Computed values

Q: What does DFT-r2SCAN give for tetragonal RbNi(CN)2Cl (I4/mmm)?
A: The largest site-resolved magnetic moment is 1.61 μB, the magnetisation μ0M is 0.00 T and the lowest energy among non-FM spin configurations, referenced to FM is -3 meV per magnetic atom.

Task: estimate the r2SCAN+U result for LiCo(SO4)2 (P-4).
Answer: largest site-resolved magnetic moment 2.86 μB, magnetisation μ0M 0.00 T and lowest energy among non-FM spin configurations, referenced to FM -3 meV per magnetic atom

Q: What does DFT-r2SCAN give for tetragonal VIr?
A: The largest site-resolved magnetic moment is 0.67 μB, the magnetisation μ0M is 0.00 T, the abs(P(EF)) is 0.0 % and the lowest energy among non-FM spin configurations, referenced to FM is -14.6 meV per magnetic atom.

Q: What does DFT-r2SCAN give for LaTh2FeSb6 (C2)?
A: The largest site-resolved magnetic moment is 2.66 μB, the magnetisation μ0M is 0.00 T, the abs(P(EF)) is 0.0 % and the lowest energy among non-FM spin configurations, referenced to FM is -70 meV per magnetic atom.

Q: What does r2SCAN+U give for orthorhombic BeMo2O4 (Ima2)?
A: The largest site-resolved magnetic moment is 1.48 μB and the magnetisation μ0M is 0.00 T.

Q: What does r2SCAN+rVV10 give for 1T-LiTiSe2 (P-3m1) (remark: the magnetic order is undecided)?
A: The largest site-resolved magnetic moment is 0.81 μB, the magnetisation μ0M is 0.16 T and the lowest energy among non-FM spin configurations, referenced to FM is 2 meV per magnetic atom.

Q: What does r2SCAN+U give for triclinic MnV3O6 (P1)?
A: The largest site-resolved magnetic moment is 4.07 μB, the magnetisation μ0M is 0.00 T and the lowest energy among non-FM spin configurations, referenced to FM is -15 meV per magnetic atom.

Task: estimate the r2SCAN+U result for triclinic Mn2CrTcO6 (P1) (remark: the magnetic order is undecided).
Answer: largest site-resolved magnetic moment 4.03 μB, magnetisation μ0M 0.99 T and lowest energy among non-FM spin configurations, referenced to FM -70.3 meV per magnetic atom